Calculations on Co at a substitutional site in Fe (space group I4/mmm) (1 in 32) with AM05 (remark: doubtful: it includes the strain energy of another functional's geometry) yield a substitutional energy of 0.1 eV.
With PET-MAD-S 1.6 (machine-learned potential), we obtain for Bi on the W site in ordered W0.5Mo0.5Te2 (space group P-6m2) (under -1.6% of biaxial strain in the (0001) plane, 1 in 4) (remark: doubtful: it includes the strain energy of another functional's geometry) a substitutional energy of 3.0 eV.
Calculations on Al on the Y site in A-type O3Y2 (1 in 18) with PET-OMAD-S+D3(BJ) (machine-learned potential) yield a substitutional energy of 2.3 eV.
Calculations on In substituting for Mg in MgZnCl4 (space group C2/m) (under +1.6% of biaxial strain in the (100) plane ({0001} on the underlying hexagonal axes), 1 in 6) with vdW-DF-C09 (remark: doubtful: it includes the strain energy of another functional's geometry) yield a substitutional energy of 3.6 eV.
With vdW-DF-C09, we obtain for Mg on the Ag site in Heusler Ag2InLi (1 in 16) (remark: doubtful: it includes the strain energy of another functional's geometry) a substitutional energy of 0.1 eV.
With PET-OMat-S (machine-learned potential), we obtain for As on the S site (4-fold site) in Ag5Cl2PS4 (space group Amm2) (1 in 12) a substitutional energy of 1.3 eV.
With PET-OMat-S (machine-learned potential), we obtain for Si on the Ge site (next to 3 Ag and 6 Y) in yttrium silver germanide YAgGe (space group P31m) (1 in 9) a substitutional energy of 0.2 eV.
With SevenNet-l3i5 (machine-learned potential), we obtain for Mg on the Ca site in novgorodovaite (CaCH2O3Cl) (1 in 4) a substitutional energy of 2.1 eV.
With PBE+D3(BJ), we obtain for Sb on the Te site (next to 3 Mo) in ordered W0.5Mo0.5Se1.5Te0.5 (space group P3m1) (1 in 6) a substitutional energy of 1.0 eV.
With MACE-MPA-0 (machine-learned potential), we obtain for Sn substituting for In in InGa3Te4 (space group P3m1) (1 in 4) (remark: doubtful: it includes the strain energy of another functional's geometry) a substitutional energy of 0.5 eV.
With PBE+D3(BJ), we obtain for Re on the Mo site in tantalum molybdenum sulfide TaMoS4 (space group P-6m2) (1 in 4) a substitutional energy of 1.3 eV.
Calculations on Al on the Ge site in ordered Ge1.5Si1.5N4 (space group P31c) (1 in 6) with SevenNet-l3i5 (machine-learned potential) yield a substitutional energy of -1.3 eV.
With PET-OMAD-S (machine-learned potential), we obtain for Pb on the Ga site in AlAsBiGa (space group R3m) (1 in 7) a substitutional energy of 1.0 eV.
With DFT-PBE, we obtain for O substituting for N (site 3 of 4) in YSc2N3 (space group C2/m) (1 in 12) a substitutional energy of -3.2 eV.
Calculations on Ta at a substitutional site in face-centered cubic Pa (1 in 27) with MACE-MPA-0 (machine-learned potential) yield a substitutional energy of 0.7 eV.
Calculations on In substituting for Cd in Mg2SnCdSe4 (space group P4/mmm) (1 in 4) with DFT-PBEsol yield a substitutional energy of 0.2 eV.
With rev-vdW-DF2, we obtain for Fe substituting for W (site 2 of 4) in W4SeTe7 (space group P3m1) (1 in 12) a substitutional energy of 1.4 eV.
Calculations on Ge on the As site in zincblende AlAs (space group F-43m) (1 in 27) with revPBE (remark: doubtful: it includes the strain energy of another functional's geometry) yield a substitutional energy of 1.9 eV.
Calculations on Ga on the Si site (site 2 of 2) in Ge3Si2Sn (space group P3m1) (1 in 8) with DFT-PBEsol (remark: doubtful: it includes the strain energy of another functional's geometry) yield a substitutional energy of -0.2 eV.
Calculations on Ni on the Ag site (site 2 of 4) in silver aluminum telluride AgAlTe2 (space group Pm) (1 in 8) with PET-OMat-S (machine-learned potential) yield a substitutional energy of -0.5 eV.
Calculations on Sb substituting for W in WMoS4 (space group P-6m2) (1 in 4) with DFT (LDA) (remark: doubtful: it includes the strain energy of another functional's geometry) yield a substitutional energy of 6.0 eV.
With DFT-PBEsol, we obtain for S substituting for Cl (site 3 of 3) in Cs5RbCl6 (space group P-3m1) (1 in 18) a substitutional energy of 3.5 eV.
Calculations on K on the Cs site in cesium osmium oxide CsOs2O6 (space group I41/amd) (1 in 4) with DFT-PBEsol (remark: doubtful: it includes the strain energy of another functional's geometry) yield a substitutional energy of 0.5 eV.
With DFT-PBEsol, we obtain for P on the Si site (next to 1 Ge and 3 Si) in ordered Ge0.25Si0.75 (space group P2/m) (1 in 24) a substitutional energy of 0.2 eV.
With PET-OMat-S (machine-learned potential), we obtain for Bi substituting for Sn in SnSi2O6 (space group C2) (1 in 4) a substitutional energy of 2.3 eV.
Calculations on Ge on the N site (next to 3 Al and 1 In) in scandium indium aluminum nitride Sc2InAl3N6 (space group P31m) (1 in 18) with DFT-PBEsol yield a substitutional energy of 4.7 eV.
Calculations on Cu on the Zn site in scandium zinc aluminum oxide ScZnAlO4 (space group R3m) (under -3% of biaxial strain in the (0001) plane (on the ordered crystal's own axes), 1 in 4) with DFT-PBE (remark: doubtful: it includes the strain energy of another functional's geometry) yield a substitutional energy of 2.4 eV.
Calculations on Cr on the Nb site in ordered Ta0.5Nb0.5C (space group P4/mmm) (1 in 8) with DFT-PBEsol yield a substitutional energy of 1.9 eV.
Calculations on Cl on the S site in SSb2SeTe (space group R3m) (under -1.5% of biaxial strain in the (0001) plane, 1 in 7) with PBE+D3(BJ) yield a substitutional energy of 0.3 eV.
Calculations on Se on the P site (site 5 of 5) in AsIn6P5 (space group P3m1) (1 in 15) with PET-OMAD-S (machine-learned potential) yield a substitutional energy of -0.4 eV.
With DFT-PBE, we obtain for In substituting for Mg in Mg2Pt3O8 (space group R-3m) (1 in 4) (remark: doubtful: it includes the strain energy of another functional's geometry) a substitutional energy of 3.0 eV.
Calculations on Cu on the Ni site (site 2 of 2) in ThNi intermetallic (space group Pnma) (1 in 16) with DFT-PBEsol yield a substitutional energy of 0.6 eV.